DFT results

ZnMn2WN4 (space group No. 31) / DFT (r2SCAN) / highest magnetic moment on any atom: 3.77 μ_B / volume magnetization μ_0M: 0.00 T / energy gain of the FM state over the most stable alternative spin configuration: -194 meV per magnetic atom
ScAsS (space group No. 11) / DFT (r2SCAN) / mean atomic volume: 22 A^3/atom
scheelite praseodymium orthovanadate / r²SCAN+U / formation energy per atom: -3.1 eV per atom
Mg2Cd4Ge2Te3Se5 (space group No. 156) / DFT (r2SCAN) / mean atomic volume: 29 A^3/atom
YGeSbTe4 (space group Pnma), temperature: 900, bands: hse06, carriers: holes, doping: 19 / r²SCAN's bands fitted to HSE06's (with spin-orbit coupling) / SOC-included HSE06 gap of the input bands: 0.60 eV
RbSnF3 (space group Pnma) / DFT (r2SCAN) / mass density: 4.31 g/cc / E_hull (compound itself excluded from the hull): 6 meV per atom / E_coh: 4.03 eV per atom
SrGe5(P2Se6)3 (space group No. 7) / r²SCAN+rVV10 / mass density: 4.46 g/cc / E_hull (compound itself excluded from the hull): 50 meV per atom / E_coh: 3.39 eV per atom
NaSnCl3 (space group R3c) / DD-r²SCANH with spin-orbit coupling / calculated E_gap: 5.4 eV
1T'-TaTe2 (space group C2/m), (20-1) surface / r²SCAN+rVV10 / specific surface energy: 0.2 J/m2
HfIrSn (space group F-43m), (100) surface / DFT (r2SCAN) / E_vac − E_F: 4.1 eV
MgGa2Se2S2 (space group No. 166) / evGW0 from r²SCAN / minimum direct band gap (evGW0): 3.09 eV
BaMg(O2)2 (space group No. 123) / rev-vdW-DF2 / calculated E_gap: 0.8 eV
Y2TiN3 (space group No. 194) / DFT (r2SCAN) / net spin moment: 0.0 μB/atom
SbBrF2 (space group No. 14) / hybrid DFT (HSE06) / calculated E_gap: 4.9 eV
full-Heusler Ru2TaAl, gap: HSE06 / an index that was given by hand (remark: with an index that was given by hand) / two-pitch best-focus delta of the mask: 5.3 nm / thickness giving an optical density (OD) of 3 at a wavelength of 193 nm: 52 nm / contrast for dense lines and spaces on the mask: 97.1 % / index of refraction of the film at 193 nm: 2.20 / k (film, λ = 193 nm): 2.00
CuBO2 (space group No. 122), temperature: 300 / hybrid DFT (HSE06) / lattice thermal cond. κ_latt ∥ c (T = 300 K, HSE06, Boltzmann eq.): 9.31 W/m·K
HfMo2O8 (space group P213) / DFT (r2SCAN) / formation energy per atom: -2.5 eV per atom
BiCuTe2 (space group R3m), temperature: 300, bands: hse06 / derived from Boltzmann transport at a constant relaxation time (r²SCAN's bands fitted to HSE06's, with spin-orbit coupling), and from Boltzmann transport with scattering in proportion to the density of states (r²SCAN's bands fitted to HSE06's, with spin-orbit coupling) / zero-doping Seebeck coefficient α at 300 K on which the constant-τ and τ⁻¹ ∝ DOS models agree: -66 uV/K
(SF3)(BF4) (space group R3) / an optimally tuned hybrid (PBE-based) / calculated E_g,dir − E_g,fund (OT hybrid functional): 0.15 eV / tuned short-range Hartree–Fock exchange fraction: 50.6 % / spread Ω of the Wannier function used in the optimal tuning: 1.34 Å²
V2O3F (space group No. 51) / r²SCAN+U / formation energy per atom: -2.7 eV per atom
LaMoO3 (space group No. 62) / hybrid DFT (HSE06) / formation energy per atom: -2.7 eV per atom
Lu2SbTe (space group R-3m) / r²SCAN+rVV10 / net spin moment: 0.0 μB/atom
ordered Zr0.5Ti0.5Te2 (space group No. 10) / r²SCAN+rVV10, from the Fermi surface / ⟨ħω_p⟩: 2.23 eV
(110)-oriented Li7Cu3AlGe4 surface (space group No. 215) / r²SCAN+rVV10 / specific surface energy: 1.1 J/m2